First-principles data

PBEsol+DMFT predicts that Mn3Fe2Ni2 [Imm2] (at 15 GPa) has a highest long-lived on-site d-electron moment in the paramagnetic (PM) phase of 0.863 μ_B, a highest instantaneous on-site magnetic moment of the d electrons of 2.156 μ_B and a quasiparticle mass enhancement of 1.843.

PBEsol+DMFT gives CoNi3Ag4 [R3m] a highest long-lived on-site d-electron moment in the paramagnetic (PM) phase of 1.727 μ_B and a highest instantaneous on-site magnetic moment of the d electrons of 1.911 μ_B.